Calculated properties

With DFT-r2SCAN, we obtain for WFeP2 [P63/mmc] (no spin) a mean atomic volume of 13.1 Å³ per atom.